Computed values

Formula; Space group; Case; Theory; Remark; Computed largest spacing between adjacent energy levels near the Fermi level [eV]; Computed occupied-unoccupied gap [eV]
Ba4Bi2O; P21/m; -; DFT-HSE06; -; 0.950; 0.950
RbNaMg2P2; P4mm; -; DD-RSH-CAM; -; 2.205; 2.205
triclinic ZnAs2F12; P-1; chlorine on the fluorine site (site 6 of 6), 1 of 36 replaced; HSE06+D3(BJ); -; 4.201; 4.201
Sc2BiSbTe6; P1; As substituting for Te (site 4 of 6), 1 in 18; optB88-vdW; doubtful: the moment doesn't fit the electron count, so bands are partly filled on this k-mesh; 0.621; 0.000